First-principles data

elemental silicon (Si), tin at a substitutional site paired with indium at a substitutional site, charge 0, spin 1/2, about C3v symmetry, nucleus: Si with 4 Si at 2.34 to 2.36 Å, 6.14 Å from the atom with the most spin, mean of 3 alike; DD-PBE0 on HSE06 geometries (remark: the isotropic part lacks core polarization); isotropic hyperfine constant a(²⁹Si) -6.71 MHz; axial spin-dipolar term b of the ²⁹Si A-tensor (A∥ = a_iso + 2b) -3.71 MHz